Within r²SCAN, IrLuSr2O6 (space group #14) is found to have a density of 7.92 g/cm³, an energy above competing phases of -36 meV/atom, a cohesive energy of 5.83 eV/atom and a states at Fermi level of 0.32 per eV per atom.
TlAgS (space group Pnma) was studied in r²SCAN, where its density equals 7.84 g/cm³, its energy above competing phases equals 13 meV/atom and its cohesive energy equals 2.92 eV/atom.
Within a learned potential, on slabs that it relaxed and DFT didn't, HfLaSbO6 (space group #149) (face: (0 0 1)) is found to have a mean surface energy of the equilibrium shape, from slabs that a learned potential relaxed and DFT didn't of 1.31 J/m², a share of the equilibrium shape on its main form of face, from slabs that a learned potential relaxed and DFT didn't of 58 %, a flatness of the equilibrium shape, from slabs that a learned potential relaxed and DFT didn't of 1.2, an elongation of the equilibrium shape, from slabs that a learned potential relaxed and DFT didn't of 1, a sphericity of the equilibrium shape, from slabs that a learned potential relaxed and DFT didn't of 0.94 and a share of the equilibrium shape on {001}, from slabs that a learned potential relaxed and DFT didn't of 6 %.
Within r²SCAN, HfSc4N5 (space group #87) is found to have a calculated band gap of 0.00 eV.
MnLaSi (space group #129) was studied in r²SCAN, where its energy of the cheapest swap of two unlike atoms equals 2.78 eV.
MgAg2SiTe4 (space group #82) was studied in HSE06, where its calculated least direct gap equals 1.78 eV.
The (001) facet of Bi2Sc4O (space group #139) was studied in r²SCAN, where its work function equals 2.89 eV.
Within RPBE, Ta2GaC MAX phase (space group P63/mmc) (remark: +0.93 eV on another face) is found to have an adsorption energy of H less that of N by RPBE of 1.161 eV.
Cs2Ti4O9 (space group C2/m) was studied in HSE06, where its formation energy equals -2.96 eV per atom.
Within r²SCAN, GaNi6Te2 (space group #107) is found to have a shear modulus of 49 GPa and a Young's modulus of 131 GPa.
KGdS2 (space group R-3m) was studied in PBEsol, at the ground state's structure, where its estimated depth of Ce³⁺'s 5d level below the conduction band equals 0.23 eV.
The (102) facet of ZnNi15Ge4 (space group #123) was studied in r²SCAN, where its surface energy equals 2.35 J/m².
Within r²SCAN, MoTa7Ba8O16N8 (space group #99) is found to have a largest atomic moment of 0.39 μB, a magnetisation of 0.00 T and a lead of parallel spins over the best other order of -18 meV per magnetic atom.
Within r²SCAN, WZn7Cd24O32 (space group #8) is found to have a volume of 15.4 Å³ per atom.
WKSbO6 (space group #46) was studied in HSE06, where its calculated least direct gap equals 4.65 eV and its calculated band gap with spin-orbit coupling equals 4.42 eV.
ZnBa2TeO6 (space group #166) was studied in HSE06, where its formation energy equals -2.03 eV per atom.